Computed values

Compound & Space group & Case & Functional & Remark & Result \\
\hline
MgScCu2 & Fm-3m & - & PBEsol & - & lowest optical phonon at the zone centre (negative if imaginary) 99.36 cm⁻¹; electron-phonon coupling constant λ 0.374; electrons' mean free path at 300 K 6.680 nm \\
Cs2AgCl7 & I4/mmm & - & PBEsol & - & lowest optical phonon at the zone centre (negative if imaginary) 33.71 cm⁻¹ \\
CsZn4P2As & P4/mmm & - & PBEsol & doubtful: two programs disagree under PBEsol & lowest optical phonon at the zone centre (negative if imaginary) 22.46 cm⁻¹ \\
CdSn4Se4Te & Imm2 & lattice parameters set to CdZn4Se4Te values & PBEsol & - & lowest optical phonon at the zone centre (negative if imaginary) -117.4 cm⁻¹ \\
InAl3SbAs3 & P3m1 & - & HSE06 & - & lowest optical phonon at the zone centre (negative if imaginary) 41.25 cm⁻¹ \\
NaO & P63/mmc & - & PBEsol & - & lowest optical phonon at the zone centre (negative if imaginary) 99.78 cm⁻¹; mean electronic relative permittivity 2.704; long-wavelength refractive index (mean over directions) 1.644; birefringence (extraordinary less ordinary index) 0.172 \\
Li3SbSe2Te2 & Cmm2 & - & HISS & - & lowest optical phonon at the zone centre (negative if imaginary) 45.25 cm⁻¹ \\
Ti3Si & Pm-3n & - & PBEsol & - & lowest optical phonon at the zone centre (negative if imaginary) 170.4 cm⁻¹ \\
KCdSbCl6 & P312 & -2% biaxial strain in the (0001) plane & optPBE-vdW & - & lowest optical phonon at the zone centre (negative if imaginary) 26.01 cm⁻¹ \\
η-Ti3N2 & - & under 4.5 GPa pressure & PBEsol & - & lowest optical phonon at the zone centre (negative if imaginary) 140.0 cm⁻¹ \\
Pb2CGe & R3m & - & r2SCAN & - & lowest optical phonon at the zone centre (negative if imaginary) 26.51 cm⁻¹ \\
In2PbBr2I2 & C2/m & - & SevenNet-l3i5 (machine-learned potential) & - & lowest optical phonon at the zone centre (negative if imaginary) 22.67 cm⁻¹ \\
Ga3AlP2N2 & Amm2 & - & PBEsol & - & lowest optical phonon at the zone centre (negative if imaginary) 96.05 cm⁻¹ \\
ZnB2GeO6 & R-3 & - & AM05 & - & lowest optical phonon at the zone centre (negative if imaginary) 175.4 cm⁻¹ \\
CaLaAgSe3 & P2_1/m & - & PET-OMat-S (machine-learned potential) & - & lowest optical phonon at the zone centre (negative if imaginary) 45.42 cm⁻¹; mean lattice thermal conductivity at 300 K 1.164 W/(m K); mean lattice thermal conductivity at 300 K with a single isotope of each element 1.171 W/(m K) \\
Sc2SeS & R-3m & - & PBEsol & - & lowest optical phonon at the zone centre (negative if imaginary) 171.4 cm⁻¹; resistivity from phonons at 300 K (in the basal plane) 28.55 μΩ cm; resistivity from phonons at 300 K (along c) 69.78 μΩ cm; electron-phonon coupling constant λ 0.432; electrons' mean free path at 300 K 4.692 nm \\
Cu5In & C2/m & +3% biaxial strain in (001), no Poisson relaxation & r2SCAN & - & lowest optical phonon at the zone centre (negative if imaginary) 66.04 cm⁻¹ \\
CsK3Cl4 & Cmmm & (010) biaxial strain, ε = +4.5% & PBEsol & - & lowest optical phonon at the zone centre (negative if imaginary) 42.05 cm⁻¹ \\
HfTaNbIr & F-43m & - & SevenNet-l3i5 (machine-learned potential) & - & lowest optical phonon at the zone centre (negative if imaginary) 52.55 cm⁻¹ \\
AlB3As4 & R3m & at 10 GPa & r2SCAN & - & lowest optical phonon at the zone centre (negative if imaginary) 68.34 cm⁻¹ \\
MgCd2ZnS4 & R3m & - & PBEsol & - & lowest optical phonon at the zone centre (negative if imaginary) 34.45 cm⁻¹; mean electronic relative permittivity 5.702; long-wavelength refractive index (mean over directions) 2.388 \\
CuInAl3GaSe8 & R3m & - & PBEsol & - & lowest optical phonon at the zone centre (negative if imaginary) 65.82 cm⁻¹ \\
Ba2P2O7 & C2/m & lattice parameters set to Sr2P2O7 values & PBEsol & - & lowest optical phonon at the zone centre (negative if imaginary) -96.40 cm⁻¹; mean electronic relative permittivity 3.042; long-wavelength refractive index (mean over directions) 1.744 \\
RuAsP & Pmn21 & - & PBEsol & - & lowest optical phonon at the zone centre (negative if imaginary) 134.2 cm⁻¹ \\
Zn4Cu2Ga & I4/mmm & - & PET-OMat-S (machine-learned potential) & - & lowest optical phonon at the zone centre (negative if imaginary) -59.08 cm⁻¹ \\
rhombohedral Sb & R-3m & - & SevenNet-l3i5 (machine-learned potential) & - & lowest optical phonon at the zone centre (negative if imaginary) 94.80 cm⁻¹ \\
MgRh5 & R32 & under 3 GPa pressure & PET-OMAD-S (machine-learned potential) & - & lowest optical phonon at the zone centre (negative if imaginary) 121.7 cm⁻¹ \\
GaAlN2 & Pmn21 & - & r2SCAN & - & lowest optical phonon at the zone centre (negative if imaginary) 163.8 cm⁻¹; mean lattice thermal conductivity at 300 K 138.2 W/(m K); mean lattice thermal conductivity at 300 K with a single isotope of each element 146.7 W/(m K) \\
In3AlP3Sb & Pmm2 & +3% biaxial strain in (100), no Poisson relaxation & HSE06 & - & lowest optical phonon at the zone centre (negative if imaginary) 65.43 cm⁻¹ \\
LaHfAs & P4/nmm & - & HSE06 & - & lowest optical phonon at the zone centre (negative if imaginary) 91.90 cm⁻¹ \\
TiV5C3 & R3 & - & PBEsol & - & lowest optical phonon at the zone centre (negative if imaginary) 207.6 cm⁻¹ \\
Cs2KCuF6 double perovskite & - & - & r2SCAN & - & lowest optical phonon at the zone centre (negative if imaginary) 68.96 cm⁻¹ \\